First-principles data

compound	symmetry	system	method	remark	result
NbRh	P2/m	r2SCAN structure, axes b < a < c	LAK + Boltzmann transport with a constant relaxation time	the same calculation in r2SCAN missed its lab check on Hall coefficients for a constant mean free path; the lattice has imaginary phonons at 295 K in one or more functionals	low-field ordinary Hall constant at 295 K, averaged over field directions (positive if hole-like) 1.27 ×10⁻¹⁰ m³/C
solid Mo(C5H4tBu)2(Se2)	-	molecular crystal, space group P21/c, 4 formula units per primitive cell	rev-vdW-DF2	this method missed its lab check on differences between like compounds; this functional's sublimation energies depend on the pseudopotentials	ΔE_sub (static, no vibrations) 147.0 kJ/mol; approximate solid-to-gas enthalpy change at 298 K (static energy change − 2RT) 142.0 kJ/mol; energy required to separate the crystal into isolated molecules frozen at their crystal geometry 150.7 kJ/mol; intramolecular energy change on going from the crystal conformation to the relaxed gas-phase conformation -3.7 kJ/mol
N substituting for O at the 180° domain wall on (010) in ferroelectric orthorhombic (Pca2_1) Hf0.5Zr0.5O2	-	with the tetragonal pattern kept and the polar layers in register, cations ordered in planes that alternate along c, at -2% biaxial strain across the polar axis, charge -1, defect at (0.25, 0.75, 0.25) of the non-polar parent's cell, 3-fold O site, one defect per 53 Å² of wall, wall moving with oxygen staying in its cation tetrahedron	HSE06 on r2SCAN+rVV10 geometries	not checked against measurements; the periodic cell distorts the wall's potential step; a lower state, in which the wall leaves or distant rows reverse, isn't counted; corrected for a drift in the clean cell's energy; no true barrier, as the top lies below an end in this method; uncorrected for its images' field, which can attract the wall	activation energy of the single wall step that crosses the defect, taken in the easier direction -0.005 eV; energy barrier for the domain wall to step through the defect in the harder direction 0.373 eV
Rh8Zn5B4	Cmmm	r2SCAN structure, axes c < a < b	r2SCAN + SOC	-	specific Sharvin conductance, (111) plane 0.508 ×10¹⁵ S/m²